Computed values

Task: estimate the r2SCAN result for AlP(001) with a MoIr overlayer.
Answer: interface energy 1.21 J/m²

Task: estimate the r2SCAN result for β-Ga2O3(001) with a TiGe2 overlayer.
Answer: interface energy -0.49 J/m²

Q: What does r2SCAN give for ScRu on Ga2AsSb(001)?
A: The interface energy is -0.41 J/m².

Q: What does r2SCAN give for SiGe(110) with a ScSi overlayer?
A: The interface energy is 0.98 J/m².

Q: What does r2SCAN give for Si(110) with a WSi2 overlayer, with Sr segregated at the interface?
A: The interface energy is 1.46 J/m².

Task: estimate the r2SCAN result for LaPd5 on GaN(000-1).
Answer: interface energy 0.88 J/m²

Q: What does r2SCAN give for IrGa on 3C-SiC(001)?
A: The interface energy is -0.16 J/m².

Q: What does r2SCAN give for InAlAs2(110) with a HfSi overlayer?
A: The interface energy is 1.07 J/m².

Task: estimate the r2SCAN result for GaN(0001) with a ScNi overlayer.
Answer: interface energy -0.02 J/m²

Q: What does r2SCAN give for 6H-SiC(000-1) with an YCu2 overlayer?
A: The interface energy is 1.20 J/m².

Task: estimate the r2SCAN result for 6H-SiC(0001) with a TaNi2 overlayer.
Answer: interface energy 1.69 J/m²

Q: What does r2SCAN give for GaAs(001) with a CaAu5 overlayer?
A: The interface energy is 0.40 J/m².

Task: estimate the r2SCAN result for AlN(000-1) with a Ru2B3 overlayer.
Answer: interface energy 1.86 J/m²

Q: What does r2SCAN give for AlSb(001) with a Lu3Si5 overlayer?
A: The interface energy is 0.55 J/m².

Q: What does r2SCAN give for NbAu2 on α-Ga2O3(11-20)?
A: The interface energy is -1.09 J/m².

Q: What does r2SCAN give for Si(001) with a ZrBi overlayer?
A: The interface energy is 0.52 J/m².

Task: estimate the r2SCAN result for 4H-SiC(0001) with a Ni2Si overlayer.
Answer: interface energy 1.92 J/m²

Task: estimate the r2SCAN result for ZnO(10-10) with a VPd3 overlayer.
Answer: interface energy 0.89 J/m²

Q: What does r2SCAN give for GaAs(001) with a V3Rh overlayer?
A: The interface energy is 0.70 J/m².

Q: What does r2SCAN give for YIn on SiGe(001)?
A: The interface energy is -0.28 J/m².

Q: What does r2SCAN give for GaAs(001) with an Au3Cu overlayer?
A: The interface energy is 0.63 J/m².

Q: What does r2SCAN give for AlGaN2(000-1) with a TiH2 overlayer?
A: The interface energy is -0.78 J/m².

Q: What does r2SCAN give for Si(001) with a NiSi2 overlayer, with Pt segregated at the interface?
A: The interface energy is 0.17 J/m².

Task: estimate the r2SCAN result for diamond(110) with a Nb3Sn overlayer.
Answer: interface energy 3.15 J/m²